Computed values

heterostructure of monolayer WS<sub>2</sub> on polar monolayer CuInP<sub>2</sub>Se<sub>6</sub>, 2×2/1×1 stack, matching strain applied to the polar layer, its Cu-free side facing WS<sub>2</sub> and its polarization P pointing away by HSE06-D3(BJ) on r²SCAN+rVV10 geometries (remark: not checked against measurements) → out-of-plane electrostatic potential difference Δφ, vacuum above minus below -0.381 V
2D heterojunction of monolayer GaSe and polar α-In<sub>2</sub>Se<sub>3</sub>-structured monolayer Ga<sub>2</sub>Se<sub>3</sub>, 1×1 overlayer on a 1×1 polar substrate strained to fit, tetrahedral side up, substrate P↑ (toward GaSe) by HSE06-D3(BJ) on r²SCAN+rVV10 geometries (remark: not checked against measurements) → out-of-plane electrostatic potential difference Δφ, vacuum above minus below 1.332 V
heterostructure of monolayer WS<sub>2</sub> on polar monolayer CuGaP<sub>2</sub>Se<sub>6</sub>, (2×2)/(1×1) supercell, lattice mismatch taken up by the polar layer, its dipole and Cu side facing WS<sub>2</sub> by HSE06-D3(BJ) on r²SCAN+rVV10 geometries (remark: not checked against measurements) → out-of-plane electrostatic potential difference Δφ, vacuum above minus below 0.330 V